{"compound": "Si₂CN₄", "space_group": "Aea2", "system": "Sn_{Si} center", "method": "hybrid DFT (HSE06)", "nearest-neighbour Sn–N distance, charge state 0 [angstrom]": 1.97, "off-center displacement of Sn (charge state 0) [angstrom]": 0.24, "nearest-neighbour Sn–N distance, charge state -2 [angstrom]": 2.17, "off-center displacement of Sn (charge state -2) [angstrom]": 0.79}